Simulation summary

Crystal & Space group & Functional & Result \\
\hline
Ag2CuPSe4 & I-4 & MACE-MPA-0 (machine-learned potential) & isotropic shear modulus μ (Hill approximation) 12.57 GPa; Hill-averaged Young's modulus 34.66 GPa; C$_{11}$ 63.77 GPa; C$_{12}$ 44.62 GPa; C$_{13}$ 40.52 GPa; C$_{33}$ 53.04 GPa \\
Li2Pb2PSb & R3m & SevenNet-0 (machine-learned potential) & isotropic shear modulus μ (Hill approximation) 3.45 GPa; Hill-averaged Young's modulus 9.99 GPa; C$_{11}$ 39.35 GPa; C$_{12}$ 21.28 GPa; C$_{13}$ 28.91 GPa; C$_{33}$ 41.52 GPa \\
Ni-Ag compound NiAg$_{3}$ & No. 123 & EAM (force field) & isotropic shear modulus μ (Hill approximation) 36.08 GPa; Hill-averaged Young's modulus 97.64 GPa; C$_{11}$ 174.3 GPa; C$_{12}$ 65.05 GPa; C$_{13}$ 97.55 GPa; C$_{33}$ 130.0 GPa \\
Ga4P2AsSb & I-42m & PET-OMAD-S (machine-learned potential) & isotropic shear modulus μ (Hill approximation) 39.30 GPa; Hill-averaged Young's modulus 98.41 GPa; C$_{11}$ 102.1 GPa; C$_{12}$ 48.88 GPa; C$_{13}$ 47.82 GPa; C$_{33}$ 101.8 GPa \\
Ta3MoRu4Au4 & Imm2 & MACE-MPA-0 (machine-learned potential) & isotropic shear modulus μ (Hill approximation) 51.41 GPa; Hill-averaged Young's modulus 141.7 GPa; maximum zone-centre vibrational frequency of the computational cell 169.2 cm-1; Poisson's ratio (Hill) 0.378; aggregate compressional wave velocity V$_{P}$ 4.114 km s⁻¹; transverse wave speed c$_{T}$ in a polycrystalline solid 1.820 km s⁻¹ \\
Ca$_{2}$ZnSi (calcium zinc silicide) & No. 38 & PET-MAD-S 1.6 (machine-learned potential) & isotropic shear modulus μ (Hill approximation) 29.90 GPa; Hill-averaged Young's modulus 73.13 GPa; Poisson's ratio (Hill) 0.223; aggregate compressional wave velocity V$_{P}$ 5.407 km s⁻¹; transverse wave speed c$_{T}$ in a polycrystalline solid 3.229 km s⁻¹; Debye temperature derived from elastic moduli 363.2 K \\
RuPb2 & I4/mcm & SevenNet-l3i5 (machine-learned potential) & isotropic shear modulus μ (Hill approximation) 16.51 GPa; Hill-averaged Young's modulus 46.47 GPa; C$_{11}$ 99.98 GPa; C$_{12}$ 89.26 GPa; C$_{13}$ 58.96 GPa; C$_{33}$ 139.8 GPa \\
HfTiC (hafnium titanium carbide) & No. 69 & PET-OMat-S (machine-learned potential) & isotropic shear modulus μ (Hill approximation) 113.3 GPa; Hill-averaged Young's modulus 281.3 GPa; Poisson's ratio (Hill) 0.242; aggregate compressional wave velocity V$_{P}$ 5.779 km s⁻¹; transverse wave speed c$_{T}$ in a polycrystalline solid 3.373 km s⁻¹; Debye temperature derived from elastic moduli 470.6 K \\